Calculated properties

According to PBEsol, TiRu₄Ge₃ (space group No. 139) has an electronic DOS in a window of about ±0.4 eV centered on the Fermi energy of 0.186 states/eV per atom.

According to r2SCAN, a neutral native Ir interstitial in Y₃IrPdAgIn₃ (space group No. 143) (27-atom cell) has an electronic DOS in a window of about ±0.4 eV centered on the Fermi energy of 0.498 states/eV per atom.

At the OFR2 level, WPt₃CuAg (space group No. 139) shows an electronic DOS in a window of about ±0.4 eV centered on the Fermi energy of 0.640 states/eV per atom.

At the r2SCAN level, TaNb2Mn3 (space group P4/mmm) shows an electronic DOS in a window of about ±0.4 eV centered on the Fermi energy of 0.334 states/eV per atom.

At the N12 level, MoRh7 (space group Fm-3m) shows an electronic DOS in a window of about ±0.4 eV centered on the Fermi energy of 1.221 states/eV per atom.

According to rev-vdW-DF2, a neutral Pt antisite on the Au site (site 2 of 3) in PtAu₂Cu₃ (space group No. 12) (36-atom cell) has an electronic DOS in a window of about ±0.4 eV centered on the Fermi energy of 0.332 states/eV per atom.

According to r²SCAN+SOC, a neutral Al vacancy (next to 6 Al and 6 Ti) in Ti5NbAl2C4 (space group P3m1) (48-atom cell) has an electronic DOS in a window of about ±0.4 eV centered on the Fermi energy of 0.385 states/eV per atom.

According to PBEsol, CrPd₃Au₂ (space group No. 12) (remark: not the ground state) has an electronic DOS in a window of about ±0.4 eV centered on the Fermi energy of 0.818 states/eV per atom, an electron spin polarization in an energy window around EF of 50.24 % and a largest atomic spin magnetic moment of 2.829 μ_B.

At the HSE06 level, an Al-for-Ge substitution in Ti₂Ge (space group No. 140) (1 in 8) shows an electronic DOS in a window of about ±0.4 eV centered on the Fermi energy of 0.409 states/eV per atom.

According to r²SCAN+SOC, a Pt-for-Rh substitution (next to 6 Rh and 6 Sn) in Rh₅Sn₃ (space group No. 65) (1 in 20) has an electronic DOS in a window of about ±0.4 eV centered on the Fermi energy of 0.473 states/eV per atom.

At the PBEsol level, a neutral Sc vacancy (site 3 of 3) in Sc5Ru4Ga (space group P4/mmm) (40-atom cell) shows an electronic DOS in a window of about ±0.4 eV centered on the Fermi energy of 0.756 states/eV per atom.

According to PBEsol, a neutral B antisite on the N site in SrRh₂B₂N (space group No. 139) (30-atom cell) has an electronic DOS in a window of about ±0.4 eV centered on the Fermi energy of 0.336 states/eV per atom.

According to vdW-DF-C09, ZrCoNiSn (space group No. 216) has an electronic DOS in a window of about ±0.4 eV centered on the Fermi energy of 0.927 states/eV per atom.

According to HSE06, a neutral Cu antisite on the Ag site in W₂Ag₂CuAl₃ (space group No. 99) (32-atom cell) has an electronic DOS in a window of about ±0.4 eV centered on the Fermi energy of 0.413 states/eV per atom.

At the HSE06 level, a neutral Zr vacancy in ZrCuAl (space group P31m) (27-atom cell) shows an electronic DOS in a window of about ±0.4 eV centered on the Fermi energy of 0.430 states/eV per atom.

According to r²SCAN+SOC, a neutral vacancy on the Ta sublattice (next to 2 Al and 12 Ta) in Ta₈Al (space group No. 139) (27-atom cell) has an electronic DOS in a window of about ±0.4 eV centered on the Fermi energy of 1.009 states/eV per atom.

According to r2SCAN, a Mg-for-Sc substitution in AlB2-type scandium diboride (1 in 8) has an electronic DOS in a window of about ±0.4 eV centered on the Fermi energy of 0.255 states/eV per atom.

According to MS1, a Hf-for-Ti substitution in TiRuSi (space group No. 62) (1 in 8) has an electronic DOS in a window of about ±0.4 eV centered on the Fermi energy of 0.404 states/eV per atom.

According to PBEsol, a Cl-for-O substitution (next to 2 Ru) in Ba₂TaRuO₆ (space group No. 65) (1 in 18) (remark: doubtful: it relaxed to a cell whose proportions differ from the given one's by over 8%) has an electronic DOS in a window of about ±0.4 eV centered on the Fermi energy of 0.245 states/eV per atom, an electron spin polarization in an energy window around EF of -11.72 %, a net magnetic moment of the simulation cell (spin only) of 2.055 μ_B and a largest atomic spin magnetic moment of 0.667 μ_B.

According to r2SCAN, a Ca-for-Mg substitution in Mg₂YPt₉ (space group No. 123) (1 in 4) has an electronic DOS in a window of about ±0.4 eV centered on the Fermi energy of 0.731 states/eV per atom.

According to HSE06, P substituting for Te in Sc4CuTe (space group P21/m) (25% P) has an electronic DOS in a window of about ±0.4 eV centered on the Fermi energy of 0.682 states/eV per atom.

At the r2SCAN level, a Si-for-C substitution in MgSc₂CSb (space group No. 10) (1 in 6) shows an electronic DOS in a window of about ±0.4 eV centered on the Fermi energy of 0.480 states/eV per atom.

According to r2SCAN, Ta₆PdPt (space group No. 200) (remark: doubtful: the average over energy may be far from the value at the Fermi level itself, and can even change the other way) has an electronic DOS in a window of about ±0.4 eV centered on the Fermi energy of 0.931 states/eV per atom.

According to PBEsol, a neutral Pt vacancy in FePtCu (space group Imm2) (27-atom cell) has an electronic DOS in a window of about ±0.4 eV centered on the Fermi energy of 0.637 states/eV per atom, an electron spin polarization in an energy window around EF of -46.31 %, a net magnetic moment of the simulation cell (spin only) of 29.07 μ_B and a largest atomic spin magnetic moment of 2.984 μ_B.